DFT results

At the r2SCAN level, Fe–Si–B–P amorphous alloy (70 at.% Fe, 7 at.% Si, 5 at.% B and 18 at.% P) (remark: a learned potential made the glass) shows a harmonic lattice specific heat C_V at 500 K of 0.505 kJ/(kg K) and a harmonic lattice specific heat C_V at 600 K of 0.512 kJ/(kg K).

According to r²SCAN+rVV10, a-PbO-Bi2O3-Al2O3-SiO2 (18.3 mol% Bi2O3, 17.8 mol% SiO2 and 9.1 mol% Al2O3, balance PbO) (remark: a learned potential made the glass) has an average Al Born effective charge Z* of 2.82 e, an average Bi Born effective charge Z* of 3.63 e, an average O Born effective charge Z* of -2.32 e, an average Pb Born effective charge Z* of 2.88 e and an average Si Born effective charge Z* of 3.26 e.

According to r²SCAN+rVV10, a-HfPbSiOx (Hf:Pb:Si = 83:12:5) (remark: a learned potential made the glass) has an electronic dielectric constant of 4.29 and a total static dielectric constant of 19.3.

At the r2SCAN level, a-Si-B-Al-O-N (cation ratio Si:B:Al = 47:28:25, N/(N+O) = 0.47) (remark: a learned potential made the glass) shows a static relative permittivity ε_r of 6.419.